Calculated properties

At the HSE06 hybrid DFT level, a (11-20) slab of CrKO2 in P6_3/mmc (7.6 Å film) (remark: not the ground state) shows a specific surface energy of 1.08 J m⁻².
According to DFT-LDA, a thin film exposing the (110) face of Ag2AlTi (about 8 Å thick) has a magnetic moment of 0.19 Bohr magnetons per atom.
According to r2SCAN meta-GGA, As2Co2FeMn in Pmc2_1 has a ΔEf of -0.21 eV atom⁻¹.
According to DFT (PBEsol), a (010) slab of Mo5Nb in C2/m (8.9 Å film) (remark: doubtful) has a density of states N(E) averaged over approximately EF ± 0.2 eV of 0.779 states/eV per atom.
At the HSE06 hybrid DFT level, the neutral point defect v_{Se} in As2Se6Sn3 in P-3 (33-atom cell) shows a calculated maximum bandgap in the neighbourhood of the Fermi energy of 1.250 eV and a calculated HOMO-LUMO energy gap ΔEHL of 1.250 eV.
According to r2SCAN meta-GGA, TiIrRhAl in Imm2 has a K0 of 233 GPa.
According to r2SCAN+D3(BJ)-ATM, the neutral point defect v_{Sn} (8-fold site) in Ga2In5Sn4 in C2/m (33-atom cell, from the pure elements) has an E_form of 0.25 eV.
At the DFT (PBEsol) level, a (010) slab of AsIn3P2 in Cc (6.3 Å film) shows a specific surface energy of 0.66 J m⁻².